Calculated properties

## M-type LuTaO4 in C2/c
r2SCANh results
energy of formation: -3.54 eV/atom

## MnTaO4 in I41md
r2SCAN results
energy of formation: -2.67 eV/atom

## Rb₂PdCl₄ in #139
r2SCAN results
energy of formation: -1.59 eV/atom

## ScH₃ in #225
r2SCAN results
energy of formation: -0.49 eV/atom

## La2CuAu2Al5 in Ibam
r2SCAN results
energy of formation: -0.68 eV/atom

## PaBeGe in #194
r2SCAN results
energy of formation: -0.47 eV/atom

## CaNi(TeO₃)₂ in #2
r2SCAN+U results
energy of formation: -1.66 eV/atom

## Ta₄C₂PS₂ in #194
r2SCAN+rVV10 results
energy of formation: -1.00 eV/atom

## GdPd₆Ag in #225
r2SCAN results
energy of formation: -0.42 eV/atom

## NbRu₂Zn in #123
r2SCAN results
energy of formation: -0.32 eV/atom

## Ba₂Co₂O₅ in #9
r2SCAN+U results
energy of formation: -2.05 eV/atom

## ZrBeC in #194
r2SCAN results
energy of formation: -0.65 eV/atom